{"formula": "TiMnRhGe", "sg": "F-43m, cubic", "xc": "LDA", "remark": "without LO-TO splitting", "highest Γ-point phonon frequency [cm⁻¹]": 267}
{"formula": "SrAl2TiO6", "sg": "R-3, rhombohedral", "xc": "rigid-ion Morse (force field)", "remark": "without LO-TO splitting", "highest Γ-point phonon frequency [cm⁻¹]": 792}
{"formula": "Ti4PdAg3", "sg": "P4/mmm", "xc": "PBEsol", "remark": "without LO-TO splitting", "highest Γ-point phonon frequency [cm⁻¹]": 239}
{"formula": "CaInSiH", "sg": "P3m1, trigonal", "case": "with the lattice vectors of CaInGeH", "xc": "HISS", "remark": "without LO-TO splitting", "highest Γ-point phonon frequency [cm⁻¹]": 1184}
{"formula": "chalcopyrite CuBSe2", "case": "+3% [110] uniaxial strain, lateral dimensions fixed", "xc": "r2SCAN", "remark": "without LO-TO splitting", "highest Γ-point phonon frequency [cm⁻¹]": 571}
{"formula": "Cd3Hg3Se5Te", "sg": "P3m1, trigonal", "case": "(10-10) in-plane biaxial strain of -0.5%", "xc": "r2SCAN", "remark": "without LO-TO splitting", "highest Γ-point phonon frequency [cm⁻¹]": 188}
{"formula": "hcp Al", "xc": "LDA", "remark": "without LO-TO splitting", "highest Γ-point phonon frequency [cm⁻¹]": 319}
{"formula": "HgZn3Se2Te2", "sg": "P3m1, trigonal", "case": "+1.5% strain applied along the [11-20] axis", "xc": "Stillinger-Weber (force field)", "remark": "without LO-TO splitting", "highest Γ-point phonon frequency [cm⁻¹]": 315}